First-principles data

Compound, Space group, System, lab value, Theory, Result
HgZnSeTe, "P3m1, no. 156", "neutral v_Se center, 36-atom supercell, referenced to the pure elements", -, DFT (r2SCAN), defect formation enthalpy ΔHf 2.0 eV
Hg2ZnTe3, C2, "Al substituting for Hg, 1 in 8", -, PET-MAD-S 1.6+D3(BJ) (machine-learned potential), substitutional energy -0.1 eV
B1 CdS(1 1 0), -, 5.7 Å thick film, bulk CdS (P63mc): band gap 2.4 eV (295 K), hybrid DFT (HSE06), calculated bandgap energy 0.0 eV
CoRu2Al3, P-3m1, -, -, DFT (PBEsol), ρ 7.507 g/cm³; average distance from each atom to its closest neighbor 2.513 Å; unit-cell parameter a 4.146 Å; c lattice constant 5.083 Å; Ru–neighbour distance averaged over the 8 closest atoms 2.542 Å; Co–neighbour distance averaged over the 8 closest atoms 2.535 Å